Calculated properties

van der Waals stack of 7 MoSe2 sheets in the order AbA, BcB, CaC, AbA, BcB, CaC, AbA, registry given bottom first, anions in caps; r2SCAN+rVV10 (remark: not checked against measurements); share of the conduction band minimum on layer 4 from the bottom 10 %; share of the conduction band minimum on layer 5 from the bottom 2 %; share of the conduction band minimum on layer 6 from the bottom 0.00 %; share of the conduction band minimum on layer 7 from the bottom 0.00 %